Calculated properties

AlBAsSb (112̄0) in #160, 3.9 Å film by HSE06 hybrid DFT -> theoretical min. direct gap 2.007 eV
Sn₂GeSi in #160 by HSE06 hybrid DFT -> theoretical min. direct gap 0.527 eV